{"formula": "Σ29 (520)[001] symmetric tilt grain boundary in diamond-cubic Si", "xc": "r²SCAN", "r_min(Si–Si) [angstrom]": 2.29}